Q: What does DFT-PBEsol give for Cs₃Ag₂AuCl₆ in C2/m?
A: The calculated minimum direct energy gap is 3.632 eV.

Q: What does MACE-MPA-0 (machine-learned potential) give for LuScAl₂O₆ in R3?
A: The volume is 10 Å³ per atom.